DFT results

Ga6PAs4Sb (Cm), neutral As vacancy (site 4 of 4), 36-atom cell / r²SCAN / mean outward shift of the defect site's first shell of neighbours: -0.177 Å / largest shift of a host atom: 0.919 Å
RhPt3Pd3 (R-3), neutral Rh vacancy, 28-atom cell / r²SCAN / mean outward shift of the defect site's first shell of neighbours: -0.036 Å / largest shift of a host atom: 0.052 Å
Mo2NiAl9 (P1), neutral Al-on-Mo antisite (next to 9 Al and 3 Ni), 36-atom cell / r²SCAN / mean outward shift of the defect site's first shell of neighbours: -0.038 Å / largest shift of a host atom: 0.320 Å
Co₆NiSi₇ (#12), neutral point defect V_Co (site 2 of 3), 28-atom cell / GGA-PBEsol / mean outward shift of the defect site's first shell of neighbours: -0.086 Å / largest shift of a host atom: 0.244 Å